DFT results

defect chalcopyrite CdGa2Te4
functional: GW (G0W0@r2SCAN)
calculated band gap: 2.27 eV

cadmium indium chloride CdInCl3 (space group No. 160)
functional: GW (G0W0@r2SCAN)
calculated band gap: 3.75 eV